DFT results

| Formula | Space group | Case | Functional | Remark | Result |
|---|---|---|---|---|---|
| Ti2In2O7 | C2/m | Ti antisite on the In site (TiIn) | HSE06 | further charges may be stable | (+1/0) CTL above the VBM 3.60 eV; donor ionization energy (+1/0) 1.27 eV |
| tin(II) monofluorophosphate (SnPO3F) | P2_1/c | S dopant on a F site (SF) | HSE06 | - | (+1/-1) CTL above the VBM 1.36 eV; (+1/-1) CTL below the CBM 3.10 eV |
| IrRhHf2As2 | Pm | Si dopant on an As site (SiAs), 1b site (0.62, 0.5, 0.38) | r2SCAN with HSE06 band edges | - | acceptor ionization energy (0/-1) 0.01 eV; (0/-1) CTL below the CBM 0.55 eV |
| monoclinic HfO2 | P21/c | Ca on Hf's site next to N on O's site | r²SCAN | the host may rearrange around Ca_Hf–N_O(+5); Ca_Hf–N_O(+5) may not be converged; the host may rearrange around Ca_Hf–N_O(+4); Ca_Hf–N_O(+4) may not be converged | (+5/+4) CTL above the VBM -0.48 eV |